Computed values

La on Hf's site next to Y on Hf's site in HfZrO4 (space group Pc) (polar orthorhombic phase, Hf and Zr in alternate (001) planes, charge -1, spin 1/2, about C1 symmetry, nucleus: Zr with 7 O at 2.03 to 2.28 Å, 2.07 Å from the atom with the most spin) was studied in r²SCAN on HSE06 geometries (remark: this charge is never the stable one; the isotropic part is numerically unsure by about 3 MHz; the isotropic part lacks core polarization; in a test radical the isotropic part was over 25% off the all-electron value), where its ⁹¹Zr isotropic hyperfine coupling constant equals 12.7 MHz.